r2SCAN ΔSCF on r2SCAN+rVV10 geometries predicts that an N atom (bonded to 2 H and N, and to Hf of the surface; donating an H bond to O) of intact adsorbed N2H4 on bare monoclinic HfO2(-111) (coverage 0.76 per nm²) (remark: not checked against measurements) has a N 1s CLS vs. the N site with 2 H and one N as bonded neighbors in gas-phase N2H4 of 0.57 eV, a N 1s BE shift due to initial-state effects (ref. N bound to 2 H and N in N2H4 vapour) of 2.55 eV and a N 1s final-state shift vs. N with 2 H and one N as nearest neighbors in N2H4 vapor of -1.98 eV.

r2SCAN ΔSCF on r2SCAN+rVV10 geometries predicts that an N atom (in C6H18HfN3; bonded to 2 C and Hf; one of 2 alike) of the adsorbed product of the step O-Hf(NEtMe)3* + NH3 → O-Hf(NH2)(NEtMe)2* + HNEtMe (earlier: Hf(NEtMe)4 binds at O-H and loses NEtMe as HNEtMe) on α-cristobalite SiO2(101) with 4.9 single silanols per nm² (coverage 0.61 per nm²) (remark: not checked against measurements; the product may have lower forms) has a ΔBE(N 1s) relative to N bonded to 2 C and 1 Hf in Hf(NEtMe)4(g) of 0.08 eV, an initial-state term ΔE_init of the N 1s binding-energy shift from N with 2 C and one Hf as nearest neighbours in Hf(NEtMe)4 vapour of 0.52 eV and a screening part of the N 1s CLS (ref. N bonded to 2 C and Hf in TEMAH gas) of -0.44 eV.

PBEsol ΔSCF on r2SCAN+rVV10 geometries gives an N atom (in H6HfN3; bonded to 2 H and Hf; accepting an H bond from N; one of 3 alike) of the adsorbed product of the step N-Hf(NH2)2(NEtMe)* + NH3 → N-Hf(NH2)3* + HNEtMe (earlier: Hf(NEtMe)4 binds at N-H and loses NEtMe as HNEtMe, then NH3 replaces the grafted group's NEtMe with NH2, releasing HNEtMe (twice)) on NH2/NH-terminated β-Si3N4(0001) with 6.0 NH2 nm⁻² and 6.0 NH nm⁻² (adsorption density 0.67 nm⁻²) (remark: not checked against measurements; the product may have lower forms) a N 1s CLS relative to N coordinated to 3 H in an isolated NH3 molecule of -4.15 eV.

HSE06 ΔSCF on r2SCAN+rVV10 geometries gives a surface N atom (bonded to 4 Ga; 2.6 Å below the surface's top heavy atom; one of 12 alike) of (3NH2 + NH3)/GaN(0001) with one adsorbate on each top-layer Ga (remark: its lab check passed, but had no case like this; the slab has an unscreened polarization field; the slab's own field lowers the top's lines by roughly 0.2 eV against the substrate's) a N 1s chemical shift referenced to the substrate's own N 1s line of -0.02 eV.